First-principles data

1. tetragonal ScPO4 (110) deposited on cubic Ge (100): r²SCAN+rVV10 work of separation W_sep 0.422 J/m^2, shortest film–substrate distance 2.15 Å, dipole-induced potential shift at the interface -0.0620 eV
2. I41/amd ZrSiO4(110) on Pmn21 Cu3AsS4(110): r²SCAN+rVV10 work of separation W_sep 0.412 J/m^2, shortest film–substrate distance 2.04 Å, dipole-induced potential shift at the interface 0.152 eV
3. P21/m ZrTe3(001) on Fd-3m MgAl2O4(110): r²SCAN+rVV10 (remark: this method failed a lab check: work of separation) work of separation W_sep 0.425 J/m^2
4. rhombohedral PtTe (0001) deposited on rhombohedral Bi (0001): r²SCAN+rVV10 work of separation W_sep 0.436 J/m^2, shortest film–substrate distance 3.37 Å, junction contact potential 0.624 eV
5. cubic Nb3Te (111) deposited on rhombohedral MgPSe3 (0001): r²SCAN+rVV10 (remark: this method failed a lab check: work of separation) work of separation W_sep 2.39 J/m^2
6. cubic YMg (111) deposited on cubic Ir (111): r²SCAN+rVV10 work of separation W_sep 4.20 J/m^2, shortest film–substrate distance 2.71 Å, junction contact potential -2.82 eV
7. cubic ScPdSb (110) deposited on cubic AlAs (110): r²SCAN+rVV10 work of separation W_sep 1.26 J/m^2, shortest film–substrate distance 2.45 Å, dipole-induced potential shift at the interface -0.432 eV
8. P21/m Nb2Se3(10-1) on Fm-3m Xe(110): r²SCAN+rVV10 (remark: this method failed a lab check: work of separation) work of separation W_sep 0.137 J/m^2